Calculated properties

formula  space group  case  theory  remark  result
BeCd3S4  P-43m  P substitutional on S, 1 in 16  HSE06  -  calculated max. energy gap near EF 2.223 eV; calculated gap between the highest occupied and lowest unoccupied levels 0.000 eV
(100) Ba3PtSr2 surface  Immm  8.8 Å film  HSE06  -  work function Φ 2.4 eV
Al2Ga2P3Sb  Cm  -  r2SCAN  -  atomic volume 22 Å^3/atom
CaSSeY  R3m  -  PBEsol  -  second-order elastic constant C13 51.80 GPa; second-order elastic constant C33 116.9 GPa; second-order elastic constant C44 63.36 GPa; ν_VRH 0.237; longitudinal acoustic velocity (polycrystalline average) 5.541 km s⁻¹; transverse acoustic velocity vT in polycrystalline form 3.252 km s⁻¹
Bi3SeTe2  P-3m1  neutral Se-site vacancy, 36-atom cell, from the pure elements  PET-OMat-S (machine-learned potential)  doubtful: it includes the strain energy of another functional's geometry  ΔEf 2.0 eV
Al3GeIrSnY3  P3  -  r2SCAN  -  density of states within about 0.4 eV of the Fermi energy 0.275 states/eV per atom
AlFH5Lu  I4mm  -  HSE06  doubtful: the cell and its end members may not have kept one structure  LuAlF6–LuAlH6 mixing energy (Fm-3m endmembers as reference) 4.771 meV/atom
(010) AsGaIn2P2 surface  Cm  10.2 Å film  r2SCAN  -  surface energy γ 0.7 J/m²
Pb6S7Sn  Immm  neutral Cu interstitial, 28-atom cell, from the pure elements  r2SCAN  doubtful  ΔEf 1.3 eV
Au3BaSi  I4mm  neutral Au-site vacancy (9-fold site), 25-atom cell, from the pure elements  vdW-DF-C09  doubtful: it includes the strain energy of another functional's geometry  ΔEf 1.3 eV
W3Mo2GeSi9  Fmm2  -  r2SCAN  -  density of states within about 0.4 eV of the Fermi energy 0.105 states/eV per atom
delta′-niobium(III) nitride  P63/mmc  Co substitutional on Nb, 1 in 24  r2SCAN  -  substitution energy 3.2 eV
In2SnTe  I-42d  neutral Sn-on-Te antisite defect, 32-atom cell  HSE06  -  calculated gap between the highest occupied and lowest unoccupied levels 0.000 eV
AgCa2Ga3Pt4  P-4m2  neutral Ca interstitial, 40-atom cell  r2SCAN  -  density of states within about 0.4 eV of the Fermi energy 0.320 states/eV per atom
Ge3OY5  P63/mcm  Lu substitutional on Y (8-fold site), 1 in 20  PBEsol  -  density of states within about 0.4 eV of the Fermi energy 0.404 states/eV per atom
(110) AuBa2Cu surface  Amm2  9.7 Å film  HSE06  -  density of states within about 0.2 eV of the Fermi energy 0.627 states/eV per atom